Calculated properties

Crystal	Case	Functional	Remark	Share of surface-reflected electrons that conserve k∥	Fraction of electrons reflected into a different band
hcp Ru(10-11) surface with a single Cl adatom per surface supercell	termination with d₁₂ = 0.34 Å as cut, surface area per cell 105 Å²	DFT-r2SCAN	not checked against measurements	0.80	0.56